First-principles data

amorphous SiO<sub>2</sub> surface with an OH density of 4.1 nm⁻², reaction O-H* + Hf(NMe2)4 → O-Hf(NMe2)3* + HNMe2 (Hf(NMe2)4 = tetrakis(dimethylamido)hafnium) at a full inhibitor layer of methanesulfonic acid (bound by MeSO3H + OH* → CH3SO3* + H2O; 3.4 per nm²), less one molecule per cell,, 1.45 nm² cell, gas at 10 Pa by transition-state theory on r²SCAN+rVV10 (remark: not checked against measurements; an unconfirmed saddle; one patch of a glass that a learned potential made; the slab has a lower form; with estimated vibrations) => log10 of the net rate per site in s⁻¹ at 150 °C, ignoring competing reactions 2.2, log10 of the net rate per site in s⁻¹ at 250 °C, ignoring competing reactions 0.7, log10 of the net rate per site in s⁻¹ at 350 °C, ignoring competing reactions -0.3
SiOₓ (amorphous, x = 1.5, cell formula Si<sub>44</sub>O<sub>66</sub>), reaction Si-Si + HF → Si-F + H-Si of one molecule with one Si-Si bond, at one 2.33 Å bond picked as typical, with the attacked Si bonded to 1 O and 3 Si, and the leaving Si to 3 O and 1 Si at angles of 105°, 110° and 115° to the bond by r²SCAN+rVV10 (remark: the glass is a bond-switching model; other bonds change too) => zero-point correction to E<sub>TS</sub>, with the free gas and the empty glass as reference -0.04 eV
the gas-phase dissociation Hdmae → (CH3)2NCHCH2OH + H, parent molecule: 2-dimethylaminoethanol by B2GP-PLYP-D3(BJ)//ωB97X-D3(BJ) (remark: not checked against measurements) => bond strength (BDE, 0 K) 3.80 eV
the gas-phase reaction Al(C2H5)2(MeCp) → Al(C2H5)(MeCp)(CH2) + CH3 by a collision-limit estimate on CCSD(T)//PBE0-D3(BJ) with Lindemann falloff (remark: not checked against measurements) => log10 of the upper limit to the rate constant in s⁻¹ at 300 °C in 100 Pa of N<sub>2</sub> -11.7
amorphous phase of In-Ga-Zn-O with 4:2:3 cation stoichiometry, In atom (with a share of the trapped electrons; neighbours O at 2.09, 2.27 and 2.37 Å; nearest metal Zn at 2.74 Å; 2.63 Å from the defect) at interstitial H (charge -1; as a hydroxyl; nearest metals Zn at 2.5 Å, Zn at 2.5 Å, In at 2.6 Å, In at 2.9 Å and In at 3.0 Å) by HSE06 ΔSCF on r²SCAN geometries (remark: not checked against measurements; a learned potential made the glass; it may ionize in a larger cell; metals trap two of the electrons, and in HSE06 such forms are almost never as stable as charge +1; without the cell's charged background, about 0.2 eV higher per unit of positive charge) => indium 3d core-level binding energy minus its mean value in the film without defects -0.44 eV
CH<sub>3</sub>C(O)CCHC(CCH)CH(CH)CH<sub>2</sub>* → CH<sub>3</sub>C(O)CCHC(CCH)CH(C)CH<sub>2</sub>* + H* on Ru(10-15) by harmonic transition-state theory on RPBE//rev-vdW-DF2 => log10 k<sub>fwd</sub> (s⁻¹) at 200 °C 11.9, log10 k<sub>fwd</sub> (s⁻¹) at 300 °C 12.2, log10 k<sub>fwd</sub> (s⁻¹) at 400 °C 12.4, log10 of the reverse rate coefficient in s⁻¹ per surface site at 300 °C, for unit coverages of the reacting species 10.7
complexation of aqueous Ti(OH)<sub>4</sub>(H<sub>2</sub>O)<sub>2</sub> by NH<sub>3</sub> to form Ti(NH<sub>3</sub>)(OH)<sub>4</sub> plus 2 H<sub>2</sub>O by PBE0-D3(BJ)/SMD//B3LYP-D4 with no outer waters (remark: not checked against measurements, and ωB97M-V/SMD's mean absolute error on binding constants is 8.1 log units) => base-10 logarithm of the equilibrium constant at 25 °C 6.4
interstitial F in amorphous In-Zn oxide (In:Zn = 5:1), at a site where it rests at charge -1 as a fluoride ion, with F bonded to In at 2.11 Å, In at 2.12 Å, Fermi level at the conduction band minimum, against ½F2 by HISS (remark: a learned potential made the glass; not checked against measurements; one site in one model) => E^f (q = -1) -3.67 eV